First-principles data

Sr17CaCu18P18 [P-3m1]; HSE; formation enthalpy -0.9 eV per atom